First-principles data

1. monoclinic HfO2 [P21/c], Nb on Hf's site next to interstitial H, charge -1, spin 1/2, about C1 symmetry, nucleus: Nb with 1 H at 1.76 Å and 7 O at 2.08 to 2.32 Å, part of the defect and with the most spin: r2SCAN on HSE06 geometries (remark: transition-metal guests' couplings missed their lab check; the orbital term is left out, and may be large; in a test radical the isotropic part was over 25% off the all-electron value) axial part (A∥ − A_iso)/2 of the niobium-93 hyperfine tensor -88.1 MHz